{"formula": "MnFe₂Ge₃", "sg": "Cmmm, #65", "case": "isolated Pb impurity", "xc": "r²SCAN", "solution energy of Pb relative to its pure element [eV]": 1.06, "dissolution energy of lead at saturation [eV]": 1.06, "ΔV per Pb atom [Å³]": 11.1}